DFT results

- reaction Sc(MeCp)* + H* → Sc* + MeCpH* on Sc/Si-terminated ScSi(010) (axes c < a < b), MeCpH: 1-methylcyclopentadiene: harmonic transition-state theory on rev-vdW-DF2 (remark: this method missed its lab check on barriers; the saddle is only one stage's, and another may be higher; a lower path, on which other bonds change too, may exist; DFT didn't follow the whole path) log10 of the forward rate constant in s⁻¹ (200 °C, per site at unit coverages) -14.2, log10 of the forward rate constant in s⁻¹ (300 °C, per site at unit coverages) -9.5, log10 of the forward rate constant in s⁻¹ (400 °C, per site at unit coverages) -6.1, log10 of the backward rate constant in s⁻¹ (300 °C, per site at unit coverages) 7.1
- amorphous phase of In-Ga-Zn-O with 1:1:4 cation stoichiometry, In atom (bonded to 5 O at 2.08 to 2.25 Å), quenched sample no. 5, free of defects: r2SCAN with semicore states (remark: such values missed their lab check, which had only other elements; a learned potential made the glass) quadrupole coupling C_Q of ¹¹⁵In 181 MHz
- AlH(CH3)2Cl* → AlH(CH3)Cl* + CH3* on Al-terminated NiAl(100): optB88-vdW//rev-vdW-DF2 (remark: the same calculation in rev-vdW-DF2 missed its lab check; a bond is so stretched that an adsorbate may be little more than its pieces; the path may not begin at the reactant's pose; no saddle, as the path falls straight to the products; the top lies below the separated reactants or products) energy of the proposed path's top above the adsorbed reactant -0.02 eV
- low-density amorphous InGaZnO4 (5.53 g/cm³), O atom (bonded to 1 In, 1 Ga and 1 Zn; 2.65 Å from the defect) at two interstitial H from a split H2 (charge 0; as one H on metal and a hydroxyl; the metals nearest to either H are Zn at 1.6 Å, Ga at 2.4 Å, Zn at 2.5 Å, Ga at 2.6 Å and Zn at 2.7 Å): HSE06 on r2SCAN geometries (remark: such values missed their lab check; a learned potential made the glass) quadrupole coupling C_Q of ¹⁷O -4.62 MHz
- 4H-silicon carbide, B–F defect pair (BSi–FC), 4H polytype, charge +1, spin 1/2, on the hexagonal site of Si and the quasi-cubic site of C, about C1 symmetry, nucleus: C with 4 Si at 1.88 to 1.89 Å, 4.59 Å from the atom with the most spin: HSE06 hybrid DFT (remark: this charge is never the stable one) isotropic ¹³C hyperfine coupling a 18.0 MHz, axial ¹³C hyperfine coupling b (A∥ = a + 2b) 1.30 MHz, net spin on the atom (in its Voronoi cell) 0.014 electrons, net s spin on the atom (in its PAW sphere) 0.003 electrons, net p spin on the atom (in its PAW sphere) 0.007 electrons
- ordered Hf0.5Zr0.5O2 (Pc), C–W defect pair (CO–WHf), polar orthorhombic phase, Hf and Zr in alternate (001) planes, charge +1, spin 1/2, on the O site with 2 Hf and 1 Zr at a mean 2.11 Å, about C1 symmetry, nucleus: Zr with 6 O at 2.03 to 2.26 Å and 1 C at 2.36 Å, 2.36 Å from the atom with the most spin: r2SCAN on HSE06 geometries (remark: not checked against measurements; this charge is never the stable one) quadrupole coupling eQVzz/h of ⁹¹Zr -28.0 MHz
- clean (10-10) facet of AlN, ordered monolayer of the alcohol C8H18O (R-OH → RO* + H*, R = octyl, H* on a surface anion), 2.59 × 10¹⁴ molecules/cm², 2 per cell: rev-vdW-DF2 (remark: this kind of calculation missed its lab check; such changes were mostly too negative) change in work function on coating (the step in the vacuum level, with no band bending) -0.36 eV
- polar orthorhombic (Pca21) HfO2 with Y on 3.12% of the cation sites and H on 1.56% of the anion sites, stress-free, one quasi-random Hf31YO63H cell, uniform polarization reversal with the polar and spacer layers swapping roles: HSE06 on r2SCAN+rVV10 geometries (remark: another path to the same state is lower) calculated band gap (at the transition state) 6.4 eV
- α-quartz SiO2 (P3221), Os on Si's site, charge +2, spin 1, about C2 symmetry, nucleus: Os with 4 O at 1.77 to 1.78 Å, part of the defect and with the most spin: HSE06 hybrid DFT (remark: the ground state is unsure) net spin on the atom (in its Voronoi cell) 1.110 electrons, net s spin on the atom (in its PAW sphere) 0.054 electrons, net p spin on the atom (in its PAW sphere) 0.001 electrons, net d spin on the atom (in its PAW sphere) 1.140 electrons, net f spin on the atom (in its PAW sphere) -0.013 electrons
- amorphous In-Zn oxide (In:Zn = 1:3), Zn atom (bonded to 4 O; 3.68 Å from the defect) at an O vacancy (charge +2; the missing O was bonded to 2 In and 1 Zn; nearest metals In at 2.4 Å, In at 2.4 Å, Zn at 2.7 Å, Zn at 3.0 Å and Zn at 3.4 Å): r2SCAN meta-GGA (remark: such values missed their lab check; a learned potential made the glass) quadrupole coupling C_Q of ⁶⁷Zn -15.7 MHz, field-gradient asymmetry η 0.40
- 3R-molybdenum disulfide, Mo-site Rh (RhMo): r2SCAN+rVV10 (remark: this charge state isn't settled) Bader charge of the Rh atom (defect charge +1) 0.44 e, Bader charge of the Rh atom (defect charge 0) 0.38 e, Bader charge of the Rh atom (defect charge -1) 0.37 e
- Langmuir–Hinshelwood step WO2Cl2* + Si(CH3)3* → WO2Cl* + SiCl(CH3)3* on W(110): harmonic transition-state theory on optB88-vdW//rev-vdW-DF2 (remark: the same calculation in rev-vdW-DF2 missed its lab check on barriers; a pose with a barely broken bond is lower; an earlier saddle may be higher) log10 of the forward rate constant in s⁻¹ (200 °C, per site at unit coverages) -2.8, log10 of the forward rate constant in s⁻¹ (300 °C, per site at unit coverages) 0.3, log10 of the forward rate constant in s⁻¹ (400 °C, per site at unit coverages) 2.4
- Ge(001)-2×1 with an outermost layer of Si, H-covered, reaction H* + H* → H2(g) (recombinative desorption) at neighbouring atoms of two dimers in one row (Si-H and Si-H), surface cell area 2.56 nm²: rev-vdW-DF2//r2SCAN+rVV10 (remark: r2SCAN+rVV10 missed its lab check on barriers) activation barrier 2.06 eV, reverse barrier (from the adsorbed products) -0.05 eV, overall barrier (largest rise from any state to a later one, desorption included) 2.17 eV
- amorphous gallium zinc oxide with an atomic Ga:Zn ratio of 2:1, O atom (bonded to 3 Ga; 2.89 Å from the defect) at an O vacancy (charge +2; the missing O was bonded to 2 Ga and 1 Zn; nearest metals Zn at 2.4 Å, Ga at 2.5 Å, Ga at 2.8 Å, Ga at 2.9 Å and Zn at 3.3 Å): HSE06 on r2SCAN geometries (remark: such values missed their lab check; a learned potential made the glass) quadrupole coupling C_Q of ¹⁷O 4.95 MHz
- amorphous In-Ga-Zn oxide (In:Ga:Zn = 1:4:1), O atom (bonded to 1 In and 3 Ga; 2.81 Å from the defect) at interstitial H (charge -1; as H on metal; nearest metals Ga at 1.6 Å, Ga at 2.1 Å, In at 3.1 Å, Ga at 3.3 Å and Ga at 3.4 Å): r2SCAN meta-GGA (remark: such values missed their lab check; a learned potential made the glass; usually not the lowest form at this charge; includes a lasting rearrangement of the glass) quadrupole coupling C_Q of ¹⁷O -2.54 MHz, field-gradient asymmetry η 0.87
- amorphous indium gallium oxide with an atomic In:Ga ratio of 2:1, 48 In atoms, quenched sample no. 8, free of defects: LAK on r2SCAN geometries (remark: such values missed their lab check, which had only other elements; a learned potential made the glass) mean size of the quadrupole coupling C_Q of ¹¹⁵In (over all) 215 MHz, mean size of the quadrupole coupling C_Q of ¹¹⁵In (over the 14 bonded to 5 O) 218 MHz, mean size of the quadrupole coupling C_Q of ¹¹⁵In (over the 30 bonded to 6 O) 214 MHz, mean size of the quadrupole coupling C_Q of ¹¹⁵In (over the 4 bonded to 7 O) 218 MHz